DFT results

[r2SCAN+rVV10] α-cristobalite SiO2(101) with a single-silanol density of 4.9 nm⁻², reaction O-Ta(OEt)4* + H2O → O-Ta(OH)(OEt)3* + EtOH (co-reactant's ligand exchange; following O-H* + Ta(OEt)5 → O-Ta(OEt)4* + EtOH; the grafted Ta is bonded to one O and one OH of the surface), 1.63 nm² cell (remark: this method missed its lab check on barriers; the path ends above the lowest product, and the step's own rise may be far lower): overall barrier (largest rise from any state to a later one, desorption included) = 1.57 eV